Within TASK, V_O + N near the interface of a-SiO<sub>2</sub> on a-InGaZnO<sub>4</sub> (model 2) (d<sub>int</sub> = 1.3 Å (in a-InGaZnO<sub>4</sub>, from interface #2)) (remark: one site in one model; shallow levels aren't counted; the defect moves or rebonds away from this site; includes a wider rearrangement of the stack; a more oxidized form may be more stable) is found to have a stable charge with the Fermi level at the VBM of amorphous InGaZnO4 of 5 e.
N_O near the a-Al<sub>2</sub>O<sub>3</sub>/a-InGaZnO<sub>4</sub> interface (layer: amorphous InGaZnO<sub>4</sub>, distance from interface 2: 1.8 Å, bonded atoms: 2 In + 2 Zn) was studied in TASK (remark: one site in one model; shallow levels aren't counted; includes a wider rearrangement of the stack; a more oxidized form may be more stable), where its stable charge with the Fermi level at the VBM of amorphous InGaZnO4 equals 5 e and its stable charge with the Fermi level at the CBM of amorphous InGaZnO4 equals -1 e.
Within HISS, Si_Hf with added H near the a-HfO<sub>2</sub>/a-InGaZnO<sub>4</sub> interface (d<sub>int</sub> = 2.6 Å (in a-HfO<sub>2</sub>, from interface #1)) (remark: one site in one model; shallow levels aren't counted; includes a wider rearrangement of the stack; its depth differs with its charge) is found to have a stable charge with the Fermi level at the VBM of amorphous InGaZnO4 of 3 e and a stable charge with the Fermi level at the CBM of amorphous InGaZnO4 of 1 e.